Formula & Symmetry & System & Method & Remark & Result \\
\hline
zirconium diboride & - & (11$\bar{2}$0)-oriented film, about 9 Å thick, with Hf for the outermost Zr & DFT (PBE) & - & electronic density of states near the Fermi level (within about 0.2 eV) 0.458 states/eV per atom \\
Ti$_2$PtAu & P4/mmm & - & WC & - & electronic density of states near the Fermi level (within about 0.2 eV) 1.203 states/eV per atom \\
zirconium & - & (11$\bar{2}$0)-oriented film, about 8 Å thick, with Nb for the outermost Zr & WC & - & electronic density of states near the Fermi level (within about 0.2 eV) 1.394 states/eV per atom \\
CrB-type calcium monosilicide & - & (001) slab, 5.8 Å film & optB88-vdW & - & electronic density of states near the Fermi level (within about 0.2 eV) 1.104 states/eV per atom \\
MnCoAs & P4/nmm & (100) slab, 3.6 Å film & DFT (PBEsol) & - & electronic density of states near the Fermi level (within about 0.2 eV) 1.153 states/eV per atom; spin polarization near the Fermi level -51.69 %; maximum site-projected spin moment 3.075 Bohr magnetons \\
TaMo4 & Fmmm & (010) surface, 4.5 Å film & PW91 & - & electronic density of states near the Fermi level (within about 0.2 eV) 1.059 states/eV per atom \\
FeCoSeTe & Pmm2 & 2D form, 1 layer & rev-vdW-DF2 & - & electronic density of states near the Fermi level (within about 0.2 eV) 0.521 states/eV per atom \\
pseudobrookite-type trititanium pentoxide & - & (001) slab, 9.9 Å film & r2SCAN meta-GGA & - & electronic density of states near the Fermi level (within about 0.2 eV) 0.350 states/eV per atom; spin polarization near the Fermi level -5.38 %; maximum site-projected spin moment 0.307 Bohr magnetons \\
rocksalt indium monotelluride & - & - & RPBE & - & electronic density of states near the Fermi level (within about 0.2 eV) 0.501 states/eV per atom \\
ruthenium & - & (0001)-oriented film, about 13 Å thick, with Fe for the outermost Ru & LDA (VWN) & - & electronic density of states near the Fermi level (within about 0.2 eV) 1.360 states/eV per atom; spin polarization near the Fermi level -30.65 %; maximum site-projected spin moment 2.409 Bohr magnetons \\
AuAg & - & (11$\bar{2}$0)-oriented film, about 7 Å thick & DFT (PBEsol) & doubtful & electronic density of states near the Fermi level (within about 0.2 eV) 0.347 states/eV per atom \\
HfWO$_4$ & Cmmm & (010) slab, 13.9 Å film & DFT (PBEsol) & - & electronic density of states near the Fermi level (within about 0.2 eV) 0.658 states/eV per atom \\